First-principles data

According to ωB97M-V/SMD//B3LYP-D4, wet-etch cleavage of the Si-C bond of SiF$_{3}$-CH$_{2}$NH$_{2}$ by HF in water (cluster stand-in for an as-deposited or plasma-exposed low-k film) (associative attack at 1 molar etchant, with 3 more water molecules included explicitly) (remark: this method missed its lab check) has a Gibbs energy of the product complex relative to the separated reactants (25 °C) of -175.5 kJ/mol.
According to ωB97M-V/SMD//B3LYP-D4, the aqueous-phase reaction Si(OH)$_{3}$-Si(SiH$_{3}$)$_{2}$GeH$_{3}$ + F⁻ (Si–Si cleavage, SiGe cluster model) (associative attack at 1 molar etchant, with 3 more water molecules included explicitly) (remark: this method missed its lab check) has a Gibbs energy of the product complex relative to the separated reactants (25 °C) of -71.4 kJ/mol.
According to r2SCAN-D4/SMD//B3LYP-D4, the aqueous cleavage of the Si-Ge bond of Si(GeH3)(OH)2-GeH3 (a cluster model of SiGe) by HF2⁻ (1 further explicit water, etchant at 1 mol/L, associative path) (remark: this method missed its lab check; with so few waters the separated reactants lie too high, so the etchant seems too reactive) has a Gibbs energy of the product complex relative to the separated reactants (25 °C) of -87.9 kJ/mol.
At the r2SCAN-D4/SMD//B3LYP-D4 level, F⁻ attack on a SiF$_{3}$-OSi(OH)$_{3}$ cluster representing SiO$_{2}$ with Si–O bond rupture in aqueous medium (with 1 more explicit water and 1 M etchant, adduct-forming associative path) (remark: this method missed its lab check; with so few waters the separated reactants lie too high, so the etchant seems too reactive) shows a Gibbs energy of the product complex relative to the separated reactants (25 °C) of -71.9 kJ/mol.
According to PBE0-D3(BJ)/SMD//B3LYP-D4, the aqueous reaction in which water splits the P-O bond of PO(OH)$_{2}$-OSi(OH)$_{3}$ (a molecular model of phosphosilicate glass) (associative pathway in pure water, 3 extra explicit H2O) (remark: this method missed its lab check) has a Gibbs energy of the product complex relative to the separated reactants (25 °C) of -21.3 kJ/mol.